Calculations on CaTlO6Br [P312] with PBEsol (remark: without LO-TO splitting) yield a highest zone-center phonon frequency of 628 cm-1.

With PBEsol, we obtain for Rb2AuBr3Cl [Amm2] a density of states within about 0.2 eV of the Fermi level of 0.425 states/eV per atom, a shear modulus (Hill average) of 6.38 GPa, a Young's modulus (Hill average) of 16.13 GPa, a Poisson's ratio (Hill average) of 0.263, a longitudinal speed of sound in a polycrystal of 2.140 km/s and a transverse speed of sound in a polycrystal of 1.213 km/s.

Calculations on Ba₂TeCl₂ [No. 164] with PET-OMat-S (machine-learned potential) yield a volume of 38.2 Å³/atom.

Calculations on GeC₂N₂S₂ [No. 2] with rVV10 yield a lowest optical phonon at the zone centre (negative if imaginary) of 45.88 cm⁻¹.

Calculations on delta-WN [P-6m2] (+3.6% shear strain between [1-100] and [11-20]) with PET-OMat-S (machine-learned potential) yield a lowest optical phonon at the zone centre (negative if imaginary) of 321.3 cm⁻¹.

Calculations on SiSSe [No. 65] (at 8 GPa) with optPBE-vdW yield a volume of 20.3 Å³/atom.

Calculations on VPd₂Cu [No. 123] with LDA (remark: without LO-TO splitting) yield a highest zone-center phonon frequency of 276 cm-1.

With r²SCAN+rVV10, we obtain for HfMo2O8 [P-3m1] (-3.6% biaxial strain in the (0001) plane, other dimensions held) (remark: doubtful: it relaxed to a cell whose proportions differ from the given one's by over 8%) a calculated band gap of 3.71 eV.